First-principles data

We ran r2SCAN+rVV10 on silicon (111) surface, initially bare with a (2×2) adatom and rest-atom structure, with 10.4 × 10¹⁴ Br atoms/cm² adsorbed (1.53 nm² cell) (remark: a rebuilt layer, which a real surface needn't reach; from a provisional projection) and found that its average ICOHP of the Br-Si bonds for added Br coordinated to 1 Si is -6.31 eV and its avg. Br-Si bond order from ICOBI, added Br on 1 Si is 0.92.